monoclinic hafnium dioxide [P2₁/c, monoclinic], tin dopant on a hafnium site complexed with an yttrium dopant on a hafnium site (Sn_Hf–Y_Hf), charge 0, spin 1/2, about C1 symmetry, nucleus: O with 3 Hf at 2.05 to 2.13 Å, 2.74 Å from the atom with the most spin by HSE06 hybrid DFT (remark: the sign means little, as η is near 1) -> ¹⁷O quadrupolar coupling constant CQ -0.64 MHz, η 0.98
antipolar o-HfO₂ (Pbca) with 6.25% Ca cation substitution compensated by 3.12% vacancies on the O sublattice, εxx = εyy = -2% referred to the polar phase's (001) plane, this phase's own lowest-energy orientation, one SQS realization, Hf₃₀Ca₂O₆₂ by r2SCAN+rVV10 -> average Bader charge of Ca 1.59 e, average Bader charge of Hf 2.72 e, average Bader charge of O -1.37 e
the reaction Ir(hfac)(CO)2(g) + 5/3 O3(g) → Ir(s) + 5/2 CF2O(g) + 2 CO2(g) + 5/2 CO(g) + HF(g), hfac: hexafluoroacetylacetonate by r2SCAN+rVV10//rev-vdW-DF2 (remark: this method missed its lab check, putting depositions too far uphill) -> reaction energy (electronic) -11.12 eV, Gibbs free energy of reaction at 200 °C and 1 bar partial pressure of each gas -15.28 eV, Gibbs free energy of reaction at 300 °C and 1 bar partial pressure of each gas -16.10 eV, Gibbs free energy of reaction at 400 °C and 1 bar partial pressure of each gas -16.91 eV
amorphous In-Zn oxide (In:Zn = 1:5), O atom (bonded to 1 In and 3 Zn; 4.00 Å from the defect) at interstitial H (charge +1; as a hydroxyl; nearest metals Zn at 2.2 Å, Zn at 2.3 Å, Zn at 2.5 Å, Zn at 2.8 Å and Zn at 2.9 Å) by LAK on r2SCAN geometries (remark: such values missed their lab check; a learned potential made the glass) -> ¹⁷O quadrupole coupling C_Q (eQV_zz/h) 3.16 MHz
α-Al2O3 [R-3c], C on O's site next to F on O's site, in its lowest form at each charge by r2SCAN meta-GGA (remark: the supercell may bias an open shell's anisotropy; not checked against measurements) -> algebraically smallest eigenvalue of Pij, the elastic dipole tensor, in the 0 charge state (positive if the crystal expands) 7.9 eV, P2 (q = 0), elastic dipole tensor eigenvalue with P1 ≤ P2 ≤ P3 (positive for expansion) 11.1 eV, largest eigenvalue of the defect force-dipole tensor at charge 0 (positive when the defect expands the lattice) 17.5 eV
RhF₆* → RhF₅* + F* elementary reaction on Si-terminated MnP-type RhSi ((011) facet, axes b < a < c) with an H precoverage of 12.6 per nm², 1.58 nm² surface supercell by optB88-vdW//rev-vdW-DF2 (remark: the same calculation in rev-vdW-DF2 missed its lab check on clean surfaces' barriers) -> transition-state energy relative to that on the clean surface, both referenced to the gas phase 1.14 eV
non-crystalline Ga-Zn oxide of metal composition Ga:Zn = 1:2, O atom (bonded to 4 Zn; 3.63 Å from the defect) at interstitial H (charge -1; as a hydroxyl; nearest metals Zn at 2.2 Å, Zn at 2.4 Å, Zn at 2.4 Å, Zn at 2.4 Å and Zn at 2.7 Å) by LAK on r2SCAN geometries (remark: such values missed their lab check; a learned potential made the glass; metals trap two of the electrons, and in HSE06 such forms are almost never as stable as charge +1; includes a lasting rearrangement of the glass) -> ¹⁷O quadrupole coupling C_Q (eQV_zz/h) -2.04 MHz
MgZnO2 (Pmc21) with Ce on 6.25% of the Zn sites (1.3×10²¹ cm⁻³), ordered alloy, periodic array of neutral dopants, at the undoped r2SCAN lattice, no spin-orbit coupling by LAK on r2SCAN geometries (remark: not checked against measurements) -> mean energy of the second-lowest majority-spin Ce f level in the conduction band (above the valence band edge) 4.63 eV, bottom of the second-lowest majority-spin Ce f level in the conduction band (above the valence band edge) 4.46 eV, top of the second-lowest majority-spin Ce f level in the conduction band (above the valence band edge) 5.06 eV, filling of the second-lowest majority-spin Ce f level in the conduction band 0.0 %, share on Ce of the second-lowest majority-spin Ce f level in the conduction band 82 %
antipolar o-Hf₀.₅Zr₀.₅O₂ (Pbca) with 18.8% Cr cation substitution compensated by 4.69% vacancies on the O sublattice, fully relaxed, single Hf₁₃Zr₁₃Cr₆O₆₁ SQS by r2SCAN meta-GGA (remark: not checked against measurements) -> smallest pseudocubic lattice constant 4.999 Å, intermediate pseudo-cubic cell parameter 5.058 Å, largest pseudocubic lattice parameter 5.187 Å
oxygen vacancy near the a-HfO₂/a-Al₂O₃ interface, at a depth of 0.9 Å in amorphous HfO₂ from interface 1 by HSE06 hybrid DFT (remark: one site in one model; shallow levels aren't counted; the defect moves or rebonds away from this site; a lower structure may be missing) -> stable charge state at the a-HfO₂ VBM 2 e, stable charge q with the Fermi energy at the amorphous HfO₂ conduction-band edge 0.00 e
gaseous PI, name: phosphorus monoiodide by G0W0@ωB97X-D3(BJ)//ωB97X-D3(BJ) (remark: not checked against measurements) -> negative of the energy of occupied level 7 relative to vacuum, counted from the highest, degenerate levels grouped 18.4 eV, negative of the energy of occupied level 8 relative to vacuum, counted from the highest, degenerate levels grouped 22.4 eV
polar orthorhombic (Pca21) ZrO2 with Tb on 6.25% of the cation sites and compensating vacancies on 1.56% of the O sites, stress-free, one quasi-random Zr30Tb2O63 cell, uniform polarization reversal with the polar and spacer layers swapping roles by HSE06 on r2SCAN+rVV10 geometries (remark: not checked against measurements) -> energy barrier to polarisation reversal, ΔEb 20.5 meV per formula unit